First-principles data

| formula | system | functional | remark | result |
|---|---|---|---|---|
| fluorinated β-Ga₂O₃(010) with 11.6×10¹⁴ F/cm² | ligand transfer F* + AlCl(CH3)2 → Cl* + AlF(CH3)2, which hands Cl to a top Ga atom (originally bonded to 3 F and 2 O), surface area of 1.37 nm² per cell | ωB97M-V//r2SCAN+rVV10 | not checked against measurements; the surface is metastable, as it has a lower form | energy of the most strongly bound state found (relative to the separated reactants) -3.17 eV |
| beta-ZrF₄ (100) | ligand transfer F* + HBr → Br* + HF, which hands Br to a top Zr atom (originally bonded to 6 F), surface area of 1.54 nm² per cell | HSE06-D3(BJ)//r2SCAN+rVV10 | not checked against measurements | energy of the most strongly bound state found (relative to the separated reactants) -0.67 eV; reaction energy (from the most strongly bound state found to the separated products) 0.81 eV |
| ScF3(100) at its sixfold site | ligand transfer F* + SiCl2(CH3)2 → Cl* + SiFCl(CH3)2, which hands Cl to a top Sc atom (originally bonded to 6 F), 1.62 nm² cell | r2SCAN+rVV10 | not checked against measurements | energy of the most strongly bound state found (relative to the separated reactants) -1.55 eV |